formula, system, functional, remark, 0 K thermochemical threshold energy [eV]
gas-phase ion-pair formation e⁻ + Te(NHMe)(NEtMe) → Te(NEtMe)⁻ + NHMe⁺ (rearranged) + e⁻, -, r²SCAN-D4//ωB97X-D3(BJ), not checked against measurements, 6.37
the gas-phase ion-pair formation e⁻ + Zr(NMe2)3(SMe) → Zr(NMe2)2(SMe)⁺ + NMe2⁻ + e⁻, -, PBE0-D3(BJ)//ωB97X-D3(BJ), not checked against measurements, 8.82
the gas-phase dissociative ionization e⁻ + Hf(NMe2)3(OAc) → Hf(NMe2)2(OAc)⁺ + NMe2 + 2 e⁻, -, B2GP-PLYP-D3(BJ)//ωB97X-D3(BJ), not checked against measurements, 9.07
gas-phase dissociative ionization e⁻ + SeH(NEt2) → SeH + NEt2⁺ (rearranged) + 2 e⁻, -, PBE0-D3(BJ)//ωB97X-D3(BJ), not checked against measurements, 7.10
gas-phase dissociative electron attachment e⁻ + Co(MeCp)H → Co(MeCp) + H⁻, -, CCSD(T)//ωB97X-D3(BJ), not checked against measurements, 2.27
the gas-phase dissociative electron attachment e⁻ + AsMe2Ph → AsMe2⁻ + Ph, -, CCSD(T)//ωB97X-D3(BJ), not checked against measurements, 2.56
gas-phase dissociative ionization e⁻ + Ag(dmae) → Ag + dmae⁺ (rearranged) + 2 e⁻, dmae: 2-dimethylaminoethoxo, CCSD(T)//ωB97X-D3(BJ), not checked against measurements, 6.95
the gas-phase dissociative electron attachment e⁻ + Ni(OH)(dmamp) → Ni(dmamp) + OH⁻, dmamp: 1-dimethylamino-2-methyl-2-propoxo, B2GP-PLYP-D3(BJ)//ωB97X-D3(BJ), not checked against measurements; spin-contaminated; an electronic state is unsure, 3.09
gas-phase ion-pair formation e⁻ + Hf(NMe2)(OEt) → Hf(NMe2)⁺ + OEt⁻ + e⁻, -, CCSD(T)//ωB97X-D3(BJ), not checked against measurements; spin-contaminated, 9.56
electron-impact fragmentation of GeF4(NH3) gas into the anion GeF4⁻ and the cation NH3⁺, -, CCSD(T)//ωB97X-D3(BJ), not checked against measurements, 9.57
the gas-phase dissociative ionization e⁻ + ZrCl4(PH3) → ZrCl3(PH3) + Cl⁺ + 2 e⁻, -, CCSD(T)//ωB97X-D3(BJ), not checked against measurements, 17.63
gas-phase dissociative electron attachment e⁻ + Sn(NHMe)(NEtMe) → Sn(NEtMe)⁻ + NHMe, -, CCSD(T)//ωB97X-D3(BJ), not checked against measurements, 2.27